Simulation summary

## geikielite (MgTiO<sub>3</sub>) [#148], (0001) surface, 9.2 Å thick
BLYP results
ionization potential (IP): 5.80 eV